potassium tantalate in Pm-3m; PET-MAD-S 1.6 (machine-learned potential); compression modulus 182 GPa [observed: bulk modulus = 230 GPa]
Hg6SSe2Te3 in P3m1; Stillinger-Weber (force field); compression modulus 48 GPa